Computed values

crystal; system; functional; remark; C 1s binding energy (referenced to the vacuum level of the adsorbate-free surface, calibrated to one measured line) [eV]
α-cristobalite SiO2(101) with 4.9 single silanols per nm²; "C atom (in C5H12CuNO; bonded to 3 H and N; 2.8 Å above the adsorbate-free surface's top heavy atom) of the adsorbed product of the step O-H* + Cu(dmap)2 → O-Cu(dmap)* + Hdmap (dmap = 1-dimethylamino-2-propoxo), coverage 0.61 per nm²"; r2SCAN ΔSCF on r2SCAN+rVV10 geometries; "its lab check passed, but had no case like this; the product may have lower forms"; 292.28